Simulation summary

| Crystal | Space group | Case | Theory | Work function [eV] |
|---|---|---|---|---|
| V<sub>3</sub>PN(110) | Cmcm, #63 | slab thickness = 11.7 Å | r2SCAN meta-GGA | 3.92 |